DFT results

crystal  space group  system  method  remark  result  observed
TaIrSi  F-43m  -4.5% uniaxial strain along [111], other dimensions held  HSE06  -  calculated minimum vertical band gap 2.012 eV; strain energy 47.36 meV atom⁻¹; applied uniaxial stress (σ > 0 for tension) -20.29 GPa  -
RbO<sub>3</sub>Cl  R3m  -  HSE06  doubtful: it relaxed to a cell whose proportions differ from the given one's by over 8%  calculated minimum vertical band gap 7.286 eV  -
NaLiCdO2  P3m1  +3% biaxial strain in the (11-20) plane, other dimensions held  HSE06  -  calculated minimum vertical band gap 2.295 eV  -
HfSe2Cl2  P-1  -  HSE06+D3  -  calculated minimum vertical band gap 2.441 eV  -
ordered Hg<sub>0.25</sub>Zn<sub>0.75</sub>Se<sub>0.25</sub>Te<sub>0.75</sub>  Amm2  -  HSE06  -  calculated minimum vertical band gap 0.929 eV  -
CsNa<sub>2</sub>Bi  Pmmn  -1% uniaxial strain along [010]  HSE12s  -  calculated minimum vertical band gap 0.467 eV  -
NaPSSe<sub>2</sub>  Immm  -  r2SCAN  -  calculated minimum vertical band gap 1.332 eV  -
half-Heusler LiZnAs  F-43m  -  HSE06@PBE  -  calculated minimum vertical band gap 1.554 eV  band gap 1.51 eV